formula, symmetry, system, method, remark, result
monoclinic BiGa₂Al(BO₃)₄, C2, -, r2SCAN, -, position of the strongest infrared absorption band 1223 cm⁻¹; integrated IR intensity (strongest peak) 2423 km/mol; ΣI_IR 18875 km/mol; frequency of the highest polar LO mode 1441 cm⁻¹
monoclinic BaGaAlO₄, C2, CB electrons, r2SCAN + spin-orbit coupling, -, Seebeck coefficient at 600 K and a carrier concentration of 1e+18 cm⁻³ -475 μV/K; Seebeck coefficient at 600 K and a carrier concentration of 1e+19 cm⁻³ -280 μV/K; Seebeck coefficient at 600 K and a carrier concentration of 1e+20 cm⁻³ -111 μV/K
aeschynite-type CaTa₂O₆, -, CB electrons, r2SCAN + spin-orbit coupling, -, Seebeck coefficient at 300 K and a carrier concentration of 1e+18 cm⁻³ -597 μV/K; Seebeck coefficient at 300 K and a carrier concentration of 1e+19 cm⁻³ -399 μV/K; Seebeck coefficient at 300 K and a carrier concentration of 1e+20 cm⁻³ -211 μV/K; Seebeck coefficient at 300 K and a carrier concentration of 1e+21 cm⁻³ -78 μV/K
LaSiP3, P21/c, at 600 K, r2SCAN, -, cutoff frequency for 50% of the phonon heat transport 46 cm⁻¹; cutoff frequency for 90% of the phonon heat transport 134 cm⁻¹
tetragonal SnNbMoO₆, P4₂nm, -, r2SCAN+U and HSE06, -, optical dielectric constant 5.45; ε_ionic 13.9; refractive index (RI) 2.34; birefringence Δn 0.162; sub-bandgap reflectance 0.160; electronic polarizability 15.5 Å³ per formula unit
rhombohedral Bi₂NiPtO₆, R3, -, r2SCAN+U and HSE06, signs depend on the cell's orientation, piezoelectric coefficient d11 -3.3 pC/N; piezoelectric coefficient d14 0.5 pC/N; piezoelectric coefficient d15 16.3 pC/N; piezoelectric coefficient d22 14.2 pC/N; piezoelectric coefficient d31 -0.3 pC/N; piezoelectric coefficient d33 18.9 pC/N
tetragonal Mn₃O₂F₄, P4₂/mnm, -, r2SCAN+U, -, root-mean-square displacement of Mn along one axis at 0 K 0.041 Å; root-mean-square displacement of O along one axis at 0 K 0.059 Å; root-mean-square displacement of F along one axis at 0 K 0.062 Å
Ta3Ge, P42/n, at 300 K, r2SCAN, -, cutoff frequency for 50% of the phonon heat transport 50 cm⁻¹; cutoff frequency for 90% of the phonon heat transport 99 cm⁻¹
monoclinic ordered AgInTe₀.₅S₁.₅, C2, -, r2SCAN, signs depend on the cell's orientation, SHG coefficient d23 35.9 pm/V; SHG coefficient d14 23.6 pm/V; SHG coefficient d22 16.5 pm/V; SHG coefficient d16 3.94 pm/V
NiSeS, P213, -, r2SCAN, -, "maximum phonon frequency 383 cm⁻¹; mean phonon frequency 202 cm⁻¹; Debye temperature from the first moment of the phonon density of states 387 K; max. phononic bandgap width 91 cm⁻¹; ZPVE 37.5 meV atom⁻¹; constant-volume specific heat (Cv, 298 K) 0.404 J/g·K"
monoclinic Bi₂CoSnO₆, P2₁/c, -, r2SCAN+U, -, root-mean-square displacement of Bi along one axis at 298 K 0.088 Å; root-mean-square displacement of Co along one axis at 298 K 0.077 Å; root-mean-square displacement of Sn along one axis at 298 K 0.064 Å; root-mean-square displacement of O along one axis at 298 K 0.097 Å
rhombohedral AgTaO₃, R3̄c, -, r2SCAN, has imaginary modes, maximum phonon frequency 927 cm⁻¹